Computed values

Si DB with N_2O backbonding near the Si4O5N2/Si(001) interface, 4.1 Å into the amorphous Si4O5N2 from interface 1 by TASK (remark: one site in one model; one charge is only metastable; the same calculation in HSE06 missed its lab check) => (+1/0) charge transition level above the Si VBM -0.55 eV, (0/-1) charge transition level above the Si VBM 1.19 eV
an N dangling bond (backed by two Si) with added H near the interface of Si3N4 on Si(001), 0.7 Å into the Si from interface 1 by TASK (remark: one site in one model; one charge is only metastable; a lower structure may be missing; includes a wider rearrangement of the stack; the same calculation in HSE06 missed its lab check) => (+2/0) charge transition level above the Si VBM -0.29 eV
Si vacancy near the interface of SiO2 on Si(001) under 1.5% biaxial tension, 2.1 Å into the Si from interface 1, at a site bonded to 4 Si by TASK (remark: one site in one model; one charge is only metastable; the defect moves or rebonds away from this site; includes a wider rearrangement of the stack; the same calculation in HSE06 missed its lab check) => (+2/+1) charge transition level above the Si VBM -0.13 eV, (+2/0) charge transition level above the Si VBM -0.16 eV, (+1/0) charge transition level above the Si VBM -0.20 eV
H interstitial close to the Si(001)/Al2O3 interface, 0.2 Å into the Si from interface 2, the lower (001) face of Si against Al2O3, bonded to 1 O at charge +1, bonded to 1 Si at charge -1 by TASK (remark: one site in one model; one charge is only metastable; the same calculation in HSE06 missed its lab check) => (0/-1) charge transition level above the Si VBM -0.41 eV
Si_3≡Si• defect near the interface of the La-doped HfO2/SiO2/Si(001) stack, 0.7 Å into the Si from interface 1, the upper (001) face of Si against SiO2 by HISS (remark: one site in one model; the same calculation in HSE06 failed its lab check) => (+1/0) charge transition level above the Si VBM 0.13 eV, (0/-1) charge transition level above the Si VBM 1.22 eV
oxygen vacancy near the interface of silicon (001) with HfO2, 4.2 Å into the amorphous HfO2 from interface 2, the lower (001) face of Si against HfO2, at a site bonded to 3 Hf by HISS (remark: one site in one model; a metastable level in HSE06; the same calculation in HSE06 missed its lab check) => (+1/0) charge transition level above the Si VBM 1.15 eV
an N dangling bond (backed by two Si) near the interface of Si2N2O on Si(001), 0.4 Å into the amorphous Si2N2O from interface 1 by DFT-r2SCAN (remark: one site in one model; one charge is only metastable; the defect moves or rebonds away from this site; a nearby site is lower; a lower state of another sort isn't counted; the same calculation in HSE06 missed its lab check) => (0/-1) charge transition level above the Si VBM 1.33 eV